Calculated properties

When Ba2AuAs (R-3m) is calculated with DFT-r2SCAN, the average volume per atom is 37.9 Å^3/atom.

When Al7Ru (P4/mmm, #123) is calculated with DFT-r2SCAN, the basal-plane resistivity due to electron-phonon scattering at 300 K is 9.940 μΩ cm, the phonon-limited electrical resistivity ρc at 300 K is 15.70 μΩ cm, the e-ph coupling constant is 0.506 and the electronic mean free path at T = 300 K is 8.751 nm.